Computed values

| formula | system | functional | remark | result |
|---|---|---|---|---|
| Ru(10-10) with 1.1 F/nm² on the terrace | etch step *RuO3 + *F → RuO3F(g) (the Ru is an adatom, and takes F from the terrace), 0.92 nm² cell | r2SCAN+rVV10 | not checked against measurements; r2SCAN+rVV10's magnetism here may be an artefact | activation barrier (from the start of the path) 0.32 eV |
| bare β-Ga<sub>2</sub>O<sub>3</sub>(010) slab | etch step CHF3(g) → CF2 (near the surface, with no covalent bond to it) + F (on 2 Ga) + H (on 1 O) (CHF3 breaking its C-F bond), 1.37 nm² cell | r2SCAN+rVV10 | not checked against measurements; other bonds change too; the surface is metastable, as it has a lower form | activation barrier (from the adsorbed state) 0.76 eV; transition-state energy (relative to the separated reactants) 0.06 eV; reverse barrier 0.32 eV |